DFT results

When the (100) monoclinic YInSe3 surface [P2_1/m] (film thickness 13.9 Å) is calculated with DFT-LDA, the electron affinity (EA) is 4.31 eV.
When tetragonal Pd7WAl16 [P4/mmm] (widely separated impurity pair) is calculated with HSE06 hybrid DFT, the DOS near E_F (about ±0.4 eV) is 0.344 states/eV per atom.
We ran PET-MAD-S 1.6 (machine-learned potential) on rhombohedral Ba6IrPtAu2 [R3] and found that its K_0 is 28 GPa.
When orthorhombic Ca4AuSnN2 [Amm2] is calculated with DFT (PBEsol), the lowest ω_opt(Γ) (< 0 if imaginary) is 55.73 cm⁻¹.
We ran PET-MAD-S 1.6 (machine-learned potential) on the (010) surface of Ca2AuGe2 [C2/m] (8.9 Å film) and found that its specific surface energy is 1.05 J m⁻².
We ran AM05 on the (100) surface of Cu2SnS3 [Cmc21] (17.0 Å film) and found that its electron affinity (EA) is 4.63 eV.
When substitutional Co on the Fe site (8-fold site) in monoclinic Fe3Ni [P2/m] (doped with 8.33% cobalt) is calculated with PBEsol+DMFT, the max. long-lived d moment (PM state) is 2.124 μ_B and the max. d-shell μ_inst is 2.526 μ_B.
When rhombohedral ZrTiV2N4 [R3m] is calculated with PET-MAD-S 1.6 (machine-learned potential), the K_0 is 259 GPa.